{"formula": "reconstruction of the clean β-phase Ga2O3 (010) face, after HBr adsorption (7.3 molecules nm⁻²)", "case": "A = 1.37 nm² per surface cell", "xc": "r2SCAN+rVV10", "remark": "a rebuilt layer, which a real surface needn't reach; from a provisional projection", "arithmetic mean of the Br-Ga ICOHP over added Br atoms bonded to 1 Ga [eV]": -6.02, "mean Br-Ga bond order (ICOBI) for added Br bonded to 1 Ga": 0.84}